When Nb4SbS8 (space group Pmma) is calculated with r²SCAN+rVV10, the enthalpy of formation is -1.16 eV/atom. We ran r2SCAN meta-GGA on a (100)-oriented ZnBi$_{2}$O$_{6}$ surface (space group #136) and found that its γ$_{surf}$ is 0.92 J m-2.